First-principles data

According to r2SCAN+U, trigonal AmFe2O9Ra3 (P-3m1, #164) has a magnetic moment of 0.0 μB/atom.